DFT results

| Crystal | Theory | Remark | Adsorption energy (negative if bound) [eV] | Formation energy (against CH4(g) and H2(g)) [eV] |
|---|---|---|---|---|
| C2H4 adsorbed on Ni-terminated δ-Ni2Si(100) (axes b < a < c) | r²SCAN+rVV10//rev-vdW-DF2 | the same calculation in rev-vdW-DF2 missed its lab check | -1.53 | 1.09 |